First-principles data

r2SCAN ΔSCF on r2SCAN+rVV10 geometries run on amorphous SiO2 surface with OH at an areal density of 4.1 nm⁻², C atom (in a molecule with no bond to the surface; bonded to 3 H and C; one of 2 alike) of intact adsorbed SiMe3(NEt2), surface concentration Γ = 0.69 nm⁻² (remark: not checked against measurements; one small patch, and a learned potential made the glass; the surface is metastable, as it has a lower form; at best metastable, as a reacted form is lower) finished: core-level C 1s binding-energy shift (relative to C bonded to 3 H and C in gaseous SiMe3(NEt2)) = 0.48 eV, initial-state part of the C 1s shift (relative to C bonded to 3 H and C in gaseous SiMe3(NEt2)) = 0.97 eV, final-state (screening) part of the C 1s shift (relative to C bonded to 3 H and C in gaseous SiMe3(NEt2)) = -0.49 eV